DFT results

DD-PBE0 on HSE06 geometries run on wurtzite gallium nitride, Sc_Ga–N_i, charge +1, spin 1, about Cs symmetry, nucleus: Ga with 4 N at 1.95 to 1.96 Å, 3.62 Å from the atom with the most spin (remark: the isotropic part lacks core polarization) finished: isotropic hyperfine parameter a(⁶⁹Ga) = -5.75 MHz, ⁶⁹Ga anisotropic hyperfine parameter b (A∥ = a + 2b) = 0.43 MHz